At the PET-OMAD-S+D3(BJ) (machine-learned potential) level, monoclinic AlBrI2 in #8 shows a volume of 33.8 Å³/atom. At the WC level, cubic V2CrFe intermetallic in #225 shows a density of states within about 0.2 eV of the Fermi level of 0.492 states/eV per atom and a mean Fermi velocity of 2.776 10⁵ m/s.